formula, space group, system, theory, remark, result
monoclinic MgAu3Cu, #15, "Pb-on-Mg substitution (Pb(Mg)), substitution level 1/6", r2SCAN+rVV10, -, density of states within about 0.4 eV of the Fermi energy 0.272 states/eV per atom
monoclinic Nb5TiC6, #12, -, DFT-r2SCAN, -, density of states within about 0.4 eV of the Fermi energy 0.322 states/eV per atom
hexagonal BaPt4Al6, #187, "neutral Al monovacancy (V(Al)) (12-fold site), 33-atom supercell", DFT-HSE06, -, density of states within about 0.4 eV of the Fermi energy 0.323 states/eV per atom
tetragonal TaPt, #129, "neutral Pt-on-Ta antisite defect (Pt(Ta)), 32-atom supercell", r2SCAN+SOC, -, density of states within about 0.4 eV of the Fermi energy 0.559 states/eV per atom
tetragonal Mg2HfIn, #123, "W-on-Hf substitution (W(Hf)), substitution level 1/8", DFT-HSE06, -, density of states within about 0.4 eV of the Fermi energy 0.333 states/eV per atom
Ru3Co6Cu5, P3m1, "Ag substituting for Ru (site 2 of 3), 16.7% Ag", DFT-r2SCAN, -, density of states within about 0.4 eV of the Fermi energy 0.764 states/eV per atom; spin polarization near EF -24.37 %; max. atomic spin moment ms 1.932 Bohr magnetons
tetragonal Sr2MgPd4Sb3, #115, "Bi-on-Sb substitution (Bi(Sb)) (5-fold site), with 16.7% bismuth", DFT-PBEsol, -, density of states within about 0.4 eV of the Fermi energy 0.432 states/eV per atom
orthorhombic Co4Hf2SiGe3, #38, -, DFT-PBEsol, doubtful: it relaxed to a cell whose proportions differ from the given one's by over 8%, density of states within about 0.4 eV of the Fermi energy 0.646 states/eV per atom; enthalpy of mixing ΔH_mix from the I4/mmm end members Co2HfSi2 and Co2HfGe2 0.122 meV per atom